cubic RhYTe (F-43m, No. 216) (temperature: 600, bands: hse06, carriers: holes, doping: 19) was studied in phonons at Γ and the response to a field (r²SCAN+rVV10), where its DC dielectric constant specified in the AMSET settings equals 18.7 and its effective polar phonon energy equals 23 meV.